{"formula": "Na₃InCl₆", "sg": "P-31c, no. 163", "xc": "r2SCAN", "unit cell dimension a [Å]": 6.890, "lattice parameter c [Å]": 12.44}
{"formula": "Zr4AgZn", "sg": "P4/mmm", "case": "(110) surface, 9.2 Å film", "xc": "HISS+SOC", "remark": "doubtful: it includes the strain energy of another functional's geometry", "surface energy γ [J/m2]": 1.93}
{"formula": "ScNb₂Si₂", "sg": "P4/mbm, no. 127", "case": "neutral Nb(Sc) defect, relative to the pure elements, supercell of 30 atoms", "xc": "rMS-RPBEl", "remark": "doubtful: it includes the strain energy of another functional's geometry", "formation energy [eV]": 0.04}
{"formula": "KAgReBr₆", "sg": "P312, no. 149", "xc": "r2SCANh", "largest on-site spin moment [Bohr magnetons]": 2.595}
{"formula": "PbP2O6", "sg": "P21/c", "case": "neutral H interstitial, 72-atom cell", "xc": "HSE06", "calculated widest gap in the density of states around EF [eV]": 4.683, "calculated energy gap between occupied and unoccupied states [eV]": 1.046, "cell spin magnetic moment [Bohr magnetons]": 1, "largest on-site spin moment [Bohr magnetons]": 0.241}
{"formula": "Cr12FeRu2", "sg": "I4/m", "xc": "r2SCAN", "remark": "doubtful", "V/N [Å³ per atom]": 11.7}
{"formula": "ScPtNiSn (110)", "sg": "F-43m, no. 216", "case": "9.0 Å slab", "xc": "HSE06", "electronic density of states near the Fermi level (within about 0.2 eV) [states/eV per atom]": 0.402}
{"formula": "ordered Ga₀.₂Al₀.₈As₀.₆Sb₀.₄", "sg": "I-4m2, no. 119", "case": "neutral Sb(Al) defect (site 2 of 2), 30-atom simulation cell", "xc": "HSE06", "average outward movement of the atoms coordinating the defect site [Å]": 0.251, "maximum atomic displacement in the host lattice [Å]": 0.347}
{"formula": "NiSbTe", "sg": "P213", "xc": "HSE06", "calculated bandgap [eV]": 0.00}
{"formula": "Al8C3N4", "sg": "R-3m", "case": "Mn substituting for Al (next to 1 C and 3 N), 1 in 24", "xc": "r2SCAN", "remark": "doubtful", "cell spin magnetic moment [Bohr magnetons]": 3.859}
{"formula": "wurtz-stannite Cu₂HgSiS₄", "case": "Sn(Hg) defect, site fraction 1/4", "xc": "BEEF-vdW", "remark": "doubtful: it includes the strain energy of another functional's geometry", "substitution energy E_sub [eV]": -0.44}
{"formula": "Ni4Zn", "sg": "R-3m", "case": "(10-11) surface, 6.5 Å film", "xc": "HISS", "remark": "doubtful: the cells may be in different spin or electronic states, so their differences needn't come from the stated change", "work function [eV]": 4.32}
{"formula": "ordered Cd₀.₆₂₅Zn₀.₃₇₅S", "sg": "P3m1, no. 156", "xc": "r2SCAN", "unit cell dimension a [Å]": 4.011, "lattice parameter c [Å]": 26.59}
{"formula": "Rh₃Co₇ (110)", "sg": "Amm2, no. 38", "case": "7.8 Å slab", "xc": "PBEsol", "electronic density of states near the Fermi level (within about 0.2 eV) [states/eV per atom]": 1.199, "near-EF spin polarization [%]": -40.45, "largest on-site spin moment [Bohr magnetons]": 1.996}
{"formula": "TaIrRhCo", "sg": "P-1", "xc": "SevenNet-l3i5 (machine-learned potential)", "K0 [GPa]": 266}
{"formula": "Sr₂HgP₂", "sg": "Cmc2₁, no. 36", "case": "Sb(P) defect (8-fold site), site fraction 1/12", "xc": "HSE06", "calculated widest gap in the density of states around EF [eV]": 0.934, "calculated energy gap between occupied and unoccupied states [eV]": 0.934}
{"formula": "AgHS", "sg": "C2/m, no. 12", "case": "neutral Hᵢ defect, relative to the pure elements, supercell of 24 atoms", "xc": "HSE06", "remark": "doubtful: it includes the strain energy of another functional's geometry", "formation energy [eV]": 2.12}
{"formula": "ordered Sn₀.₂₅Si₀.₇₅", "sg": "Cm, no. 8", "xc": "r2SCAN", "Hill shear modulus [GPa]": 39.78, "E_Hill [GPa]": 99.43, "ΔH_mix from the Cmcm end members Si and Sn [meV atom⁻¹]": 101.5, "Poisson's ratio (Voigt–Reuss–Hill average)": 0.250, "empirical Vickers hardness estimate [GPa]": 6.007, "aggregate compressional wave velocity VP [km/s]": 6.001}
{"formula": "L12 Pt₃In (311)", "sg": "Pm-3m, no. 221", "case": "4.8 Å slab", "xc": "HSE06", "remark": "doubtful: it includes the strain energy of another functional's geometry", "surface energy γ [J/m2]": 1.75}
{"formula": "Cd4ZnS4Te", "sg": "I-4m2", "case": "(100) surface, 4.1 Å film", "xc": "HSE06", "calculated bandgap [eV]": 2.23}
{"formula": "MnAl (101)", "sg": "P4/mmm, no. 123", "case": "6.4 Å slab", "xc": "HSE06", "remark": "doubtful", "work function [eV]": 4.49}
{"formula": "La₅NS₄", "sg": "R-3m, no. 166", "xc": "HISS", "electronic density of states near the Fermi level (within about 0.2 eV) [states/eV per atom]": 0.367}
{"formula": "Na₃VF₆", "sg": "P2₁/c, no. 14", "xc": "HSE06", "calculated energy gap between occupied and unoccupied states [eV]": 3.715, "largest on-site spin moment [Bohr magnetons]": 1.653}
{"formula": "In₂Ga₂Al₂PN₅", "sg": "C2, no. 5", "xc": "r2SCAN", "V/N [Å³ per atom]": 13.6}
{"formula": "Pd₃NiCu₂ (110)", "sg": "P4/mmm, no. 123", "case": "8.3 Å slab", "xc": "HISS", "remark": "doubtful: the cells may be in different spin or electronic states, so their differences needn't come from the stated change", "net magnetic moment μ [μ_B/atom]": 0.25}
{"formula": "Co₂NiAl₅ (100)", "sg": "I4mm, no. 107", "case": "7.9 Å slab", "xc": "HSE06", "remark": "doubtful: it includes the strain energy of another functional's geometry", "surface energy γ [J/m2]": 1.51}
{"formula": "IrNi₃Si₂", "sg": "Pmc2₁, no. 26", "case": "neutral V(Si) defect (next to 1 Ir and 8 Ni), 24-atom simulation cell", "xc": "PBEsol", "electronic density of states near the Fermi level (within about 0.4 eV) [states/eV per atom]": 0.645}
{"formula": "Fe₃GaGe₂", "sg": "P6/mmm, no. 191", "case": "neutral V(Fe) defect, 36-atom simulation cell", "xc": "r2SCAN", "average outward movement of the atoms coordinating the defect site [Å]": -0.041, "maximum atomic displacement in the host lattice [Å]": 0.074}
{"formula": "MgHgS2", "sg": "Pna21", "case": "(010) surface, 4.1 Å film", "xc": "r2SCAN", "ionization energy [eV]": 6.45}
{"formula": "Y₄N₃", "sg": "I4/mmm, no. 139", "xc": "r2SCAN", "formation energy per atom [eV per atom]": -1.63}
{"formula": "ordered W₀.₄Mo₀.₆S₀.₄Se₁.₆", "case": "sheet", "xc": "PBEsol", "calculated widest gap in the density of states around EF [eV]": 1.614, "calculated energy gap between occupied and unoccupied states [eV]": 1.614}
{"formula": "ICl", "sg": "Cm, no. 8", "case": "S(Cl) defect (2-fold site), site fraction 1/16", "xc": "r2SCAN", "cell spin magnetic moment [Bohr magnetons]": 1, "largest on-site spin moment [Bohr magnetons]": 0.416}